[r2SCAN] TmMg2 in P63/mmc: volume = 25.1 Å³/atom
[r2SCAN] MgRh3Si7 in R-3c: volume = 14.7 Å³/atom